HSE06 predicts that a (10-11) slab of WN2 (tungsten dinitride) (P6_422) (slab thickness = 11.9 Å) has an ionisation energy of 5.2 eV.

MGGAC gives a (001) slab of aluminum vanadium oxide Al2V2O7 (C2/c) (slab thickness = 14.5 Å) an ionisation energy of 5.2 eV.